{"formula": "NiAs-type IrSn", "sg": "#194", "xc": "optB88-vdW", "mean density of states in a window of roughly ±0.2 eV centred on EF [states/eV per atom]": 0.399, "Fermi velocity averaged over the Fermi surface [10⁵ m/s]": 7.695}
{"formula": "VW2N3", "sg": "#187", "xc": "GGA-PBE", "mean density of states in a window of roughly ±0.2 eV centred on EF [states/eV per atom]": 0.478}
{"formula": "Mn2NBr", "sg": "#166", "xc": "GGA-PBEsol", "remark": "not the ground state", "mean density of states in a window of roughly ±0.2 eV centred on EF [states/eV per atom]": 0.620, "Fermi velocity averaged over the Fermi surface [10⁵ m/s]": 2.606, "spin polarisation of the electronic states near the Fermi level [%]": -3.47, "largest atomic spin magnetic moment [μB]": 2.579}
{"formula": "Cd4Sn3Pb", "sg": "#121", "xc": "GGA-PBEsol", "mean density of states in a window of roughly ±0.2 eV centred on EF [states/eV per atom]": 0.563}
{"formula": "FeRhPdNi", "sg": "#47", "xc": "MS2", "mean density of states in a window of roughly ±0.2 eV centred on EF [states/eV per atom]": 0.501, "Fermi velocity averaged over the Fermi surface [10⁵ m/s]": 4.608, "spin polarisation of the electronic states near the Fermi level [%]": -13.28, "largest atomic spin magnetic moment [μB]": 3.232}
{"formula": "MnRuPtPd", "sg": "Pmmm", "xc": "GGA-PBE", "remark": "not the ground state", "mean density of states in a window of roughly ±0.2 eV centred on EF [states/eV per atom]": 1.113, "Fermi velocity averaged over the Fermi surface [10⁵ m/s]": 3.307, "spin polarisation of the electronic states near the Fermi level [%]": 31.39, "largest atomic spin magnetic moment [μB]": 3.226}
{"formula": "tetrataenite (NiFe)", "case": "-0.5% equibiaxial strain in (001)", "xc": "GGA-PBEsol", "mean density of states in a window of roughly ±0.2 eV centred on EF [states/eV per atom]": 0.638, "Fermi velocity averaged over the Fermi surface [10⁵ m/s]": 4.563, "spin polarisation of the electronic states near the Fermi level [%]": -29.03, "largest atomic spin magnetic moment [μB]": 2.517, "strain energy per atom [meV per atom]": 0.586, "mean biaxial stress (tension positive) [GPa]": -1.516, "measured": "unstrained Fe0.5Ni0.5 (alloy, Fm-3m): ordered moment = 2.54 μB (single crystal, for Fe, 300 K, disordered, neutron scattering)"}
{"formula": "Ni4GeSi3", "sg": "#6", "case": "+2% equibiaxial strain in (001)", "xc": "GGA-PBEsol", "mean density of states in a window of roughly ±0.2 eV centred on EF [states/eV per atom]": 0.272}